| compound | system | method | result |
|---|---|---|---|
| Pb replacing Al at the Σ5 [001](210) symmetrical tilt boundary of fcc Al | boundary decorated with one Pb atom per 0.18 nm², elongated along its normal at 0 K with the cross-section held fixed, bicrystal cell of 32 sites, smallest width 4.0 Å, interboundary distance 15 Å | r2SCAN | mean lateral stress (at the highest normal stress, tension positive) 2.9 GPa; shear stress on the boundary plane (at the highest normal stress) 0.0 GPa |
| the Σ3 (111)[1-10] symmetric tilt grain boundary in CsCl-type IrAl | pulled along its normal at 0 K with the lateral lattice held, 32-site bicrystal 4.2 Å across at its narrowest with boundaries 14 Å apart, 450 eV cutoff | r2SCAN | mean lateral stress (at the highest normal stress, tension positive) 17.9 GPa; shear stress on the boundary plane (at the highest normal stress) 0.0 GPa |
| interstitial O at the Σ9 (114)[1-10] symmetric tilt grain boundary in bcc Mo | one O atom per 0.21 nm² of boundary, pulled along its normal at 0 K with the lateral lattice held, 36-site bicrystal 4.5 Å across at its narrowest with boundaries 14 Å apart | r2SCAN | mean lateral stress (at the highest normal stress, tension positive) 9.7 GPa; shear stress on the boundary plane (at the highest normal stress) 0.0 GPa |
| Te replacing Cu at the Σ5 [001](310) symmetrical tilt boundary of fcc Cu | boundary decorated with one Te atom per 0.20 nm², elongated along its normal at 0 K with the cross-section held fixed, bicrystal cell of 40 sites, smallest width 3.6 Å, interboundary distance 12 Å | r2SCAN | mean lateral stress (at the highest normal stress, tension positive) 7.0 GPa; shear stress on the boundary plane (at the highest normal stress) 0.0 GPa |
| perfect crystal of CsCl-type NiAl | pulled normal to (111) at 0 K with the lateral lattice held and no shear, in its smallest cell, which allows no slip | r2SCAN | mean lateral stress (at the highest normal stress, tension positive) 14.8 GPa |
| Σ11 (113)[1-10] symmetric tilt grain boundary in fcc Ir | pulled perpendicular to the grain boundary at fixed cross-section and 0 K, 22-site bicrystal cell, 2.7 Å across at minimum, grains 13 Å thick, energy cutoff of 450 eV | r2SCAN | mean lateral stress (at the highest normal stress, tension positive) 15.1 GPa; shear stress on the boundary plane (at the highest normal stress) 0.1 GPa |